Computed values

Zr$_4$NiCu in I422, No. 97
functional: MACE-MPA-0 (machine-learned potential)
ΔE$_f$: -0.21 eV per atom

Hg3SSe2 in Cc
functional: BEEF-vdW
remark: doubtful: it includes the strain energy of another functional's geometry
ΔE$_f$: -0.05 eV per atom

Ti$_4$GaN$_2$ in Cmcm, No. 63
functional: LDA
remark: doubtful: it includes the strain energy of another functional's geometry
ΔE$_f$: -1.53 eV per atom

Sr2Cu3Al6 in P-62m
functional: PET-MAD-S 1.6 (machine-learned potential)
ΔE$_f$: -0.26 eV per atom

CsRb3Au4 in R-3m
functional: HSE
ΔE$_f$: -0.22 eV per atom

Mg$_4$ZnSSe$_4$ in P1, No. 1
functional: LDA
ΔE$_f$: -1.17 eV per atom

Sc6SnGeS4 in C2/m
functional: r²SCAN
ΔE$_f$: -1.66 eV per atom

La$_8$Pt$_2$Se$_2$TeS$_3$ in C2/m, No. 12
functional: r²SCAN
ΔE$_f$: -1.97 eV per atom

Ti$_2$HfIr$_2$CoAlGa in I2$_1$2$_1$2$_1$, No. 24
functional: OFR2
remark: doubtful: it includes the strain energy of another functional's geometry
ΔE$_f$: -0.65 eV per atom

Ni$_3$B in I$\bar{4}$2m, No. 121
functional: r²SCAN
ΔE$_f$: -0.20 eV per atom
experimental value: Ni3B (orthorhombic, Pnma): formation enthalpy = -0.23 eV/atom (298 K)

CuSbSe in Pnma, No. 62
functional: MACE-MPA-0 (machine-learned potential)
ΔE$_f$: -0.14 eV per atom

Li9Mg2CoO3 in P-3m1
functional: r²SCAN-L
remark: doubtful: it includes the strain energy of another functional's geometry
ΔE$_f$: -0.78 eV per atom

Zr5GeN8 in I-4
functional: GGA-PBEsol
ΔE$_f$: -1.30 eV per atom

VCoSi in P6$_3$mc, No. 186
functional: rVV10
remark: doubtful: it includes the strain energy of another functional's geometry
ΔE$_f$: -0.43 eV per atom

Ti$_4$N in Pm$\bar{3}$m, No. 221
functional: vdW-DF2
remark: doubtful: it includes the strain energy of another functional's geometry
ΔE$_f$: -0.77 eV per atom

CuAgHPS4 in P1
functional: GGA-PBEsol
ΔE$_f$: -0.23 eV per atom

Mg$_6$Ir$_2$Ag in P$\bar{3}$m1, No. 164
functional: LDA
remark: doubtful: it includes the strain energy of another functional's geometry
ΔE$_f$: -0.26 eV per atom

W2Se3Te in P2/m
functional: r²SCAN+D3(BJ)-ATM
ΔE$_f$: -0.47 eV per atom

Al$_3$PAsSb in C222, No. 21
functional: GGA-PBEsol
ΔE$_f$: -0.34 eV per atom

Ti$_3$IrCo$_2$ in P4/mmm, No. 123
functional: r²SCAN
remark: doubtful: it includes the strain energy of another functional's geometry
ΔE$_f$: -0.60 eV per atom

CdHg2S3 in Cmc21
functional: LAK
remark: doubtful: it includes the strain energy of another functional's geometry
ΔE$_f$: -0.34 eV per atom

CsRbMnI$_6$ in F$\bar{4}$3m, No. 216
functional: HSE
ΔE$_f$: -1.04 eV per atom

Mg$_2$Y$_3$In in P$\bar{3}$m1, No. 164
functional: r²SCAN+SOC
ΔE$_f$: -0.34 eV per atom

CaMg3O12 in C2
functional: GGA-PBEsol
ΔE$_f$: -1.28 eV per atom

CaPS$_3$ in R$\bar{3}$, No. 148
functional: rVV10
ΔE$_f$: -1.16 eV per atom

MgZr3Ti2 in P4/mmm
functional: HSE
remark: doubtful: it includes the strain energy of another functional's geometry
ΔE$_f$: 0.05 eV per atom

Nb$_4$GaC$_3$ in P6$_3$/mmc, No. 194
functional: r²SCAN
ΔE$_f$: -0.70 eV per atom

SnSi3O8 in P-4m2
functional: r²SCAN
ΔE$_f$: -2.58 eV per atom

ZrTaCo$_4$ in F$\bar{4}$3m, No. 216
functional: GGA-PBEsol
ΔE$_f$: -0.28 eV per atom

φ-AgIn$_2$ in I4/mcm, No. 140
functional: vdW-DF-cx
remark: doubtful: it includes the strain energy of another functional's geometry
ΔE$_f$: -0.03 eV per atom

Sr6Se2Te3S in Cm
functional: HSE
ΔE$_f$: -2.09 eV per atom

Cu$_3$Ag$_6$Pd$_3$Sn$_4$ in Cm, No. 8
functional: r²SCAN
ΔE$_f$: -0.07 eV per atom